HSE06-D3(BJ)//r²SCAN+rVV10 predicts that tricarbonyl(trimethylenemethane)ruthenium adsorbed on OH-covered m-HfO2(-111) (terminal hydroxyls: 2.3 nm⁻², bridging hydroxyls: 2.3 nm⁻²) (in-plane cell area 1.31 nm²) (remark: not checked against measurements) has a molecular adsorption energy (negative if bound) of -0.93 eV.